Calculations on Fd-3m Si(100) with a Fm-3m MgSe(100) overlayer, coincidence cell 2 with r2SCAN+rVV10 with HSE06 band edges yield a valence band lineup (film measured from the substrate) of -1.82 eV and a conduction band lineup (film measured from the substrate) of -0.398 eV. Calculations on the Pnma NdBO3(101)/Fm-3m CaO(100) interface with r2SCAN+rVV10 yield an interfacial work of separation of 0.946 J/m², a closest atomic contact across the interface of 2.30 angstrom and a dipole-induced potential shift at the interface of 0.299 eV.